Within HSE06, rhombohedral MgTiN2 (space group R-3m) (under 4.5 GPa) is found to have a lattice parameter a of 2.980 Å, a unit cell dimension c of 14.79 Å, a mass per unit volume of 4.388 g/cm³, a ⟨d_NN⟩ of 2.088 Å, a shortest N nearest-neighbour distance of 2.058 Å and a d_max from N to its first coordination shell of 2.178 Å.

rhombohedral NiPtF6 (space group R-3) ((10-10) in-plane biaxial strain of -0.75%) was studied in B1WC, where its computed E_gap equals 3.71 eV.

Within PBEsol, tetragonal Ir4PtAl5 (space group P4/mmm) is found to have a volume of 13.6 Å3/atom.

Within r2SCAN, monoclinic BeHgS2 (space group Cm) ((001) in-plane biaxial strain of +1.5%) is found to have a wavenumber of the lowest-lying optical phonon at the Brillouin zone centre (negative if imaginary) of 24.01 cm^-1, a mean electronic dielectric constant ε_∞ of 6.676 and a directionally averaged long-wavelength refractive index of 2.584.

Within PBEsol, VPd2 (space group Immm) (-2.4% uniaxial strain along [001]) is found to have a wavenumber of the lowest-lying optical phonon at the Brillouin zone centre (negative if imaginary) of 140.0 cm^-1.

V2MoRh (space group P4/mmm) was studied in PBEsol, where its bulk modulus K equals 250 GPa.

rhombohedral BaSrBiAsO6 (space group R3) was studied in LDA, where its hole effective mass m_h* harmonically averaged over directions equals 0.960 m_e.

tetragonal SnB2Se4 (space group I422) was studied in r2SCAN, where its wavenumber of the lowest-lying optical phonon at the Brillouin zone centre (negative if imaginary) equals -36.72 cm^-1.